DFT results

[hybrid DFT (HSE06)] Ag2BeSiS4 (I-4), hydrogen interstitial: (1+/1-) defect level above the top of the valence band = 1.87 eV, (1+/1-) defect level below the bottom of the conduction band = 1.51 eV
[hybrid DFT (HSE06)] Cu2Al2Se3S (C2), Mg on Cu's site (remark: further charges may be stable): (1+/1-) defect level above the top of the valence band = 2.37 eV, (1+/1-) defect level below the bottom of the conduction band = 0.09 eV
[r²SCAN with HSE06 band edges] La6WO12 (R-3), oxygen vacancy, 18f (0.04, 0.81, 0.4) (remark: further charges may be stable): (2+/1+) defect level above the top of the valence band = 3.57 eV, (2+/1+) defect level below the bottom of the conduction band = 1.00 eV
[r²SCAN+rVV10 with HSE06 band edges] ZrSe3 (P21/m), Br on Se's site, site 2e at 0.74 0.25 0.45 (remark: further charges may be stable): (1+/0) defect level above the top of the valence band = 1.00 eV, (1+/0) defect level below the bottom of the conduction band = 0.04 eV
[DD-RSH-CAM] MgIn2SnAs4 (I-42m), zirconium dopant on an indium site: (1+/0) defect level above the top of the valence band = 1.04 eV, (1+/0) defect level below the bottom of the conduction band = 0.00 eV
[hybrid DFT (HSE06)] ordered Ge0.4375Si0.5625 (Pm), silicon vacancy, 1a site at (0.13, 0, 0.12) (remark: further charges may be stable): (1-/2-) defect level above the top of the valence band = 0.78 eV, (1-/2-) defect level below the bottom of the conduction band = 0.21 eV
[DFT (r2SCAN)] θ-aluminium oxide, complex formed by a hafnium dopant on an aluminum site and a hafnium dopant on an aluminum site (remark: the host may rearrange around Hf_Al–Hf_Al(-1); the host may rearrange around Hf_Al–Hf_Al(-2)): (1-/2-) defect level above the top of the valence band = 5.19 eV
[DD-RSH-CAM] Bi2Ge3O9 (P63/m), interstitial H: (1+/1-) defect level above the top of the valence band = 4.53 eV, (1+/1-) defect level below the bottom of the conduction band = 1.37 eV